1. ClF3 + bare rutile TiO2(110) system, non-dissociative adsorption, θ = 0.87 nm⁻²: r2SCAN+rVV10 (remark: at best metastable, as a reacted form is lower in r2SCAN+rVV10) shortest F(adsorbate)-Ti(surface) bond length 2.06 Å, largest-magnitude change in Cl-F bond length on adsorption (signed) 0.201 Å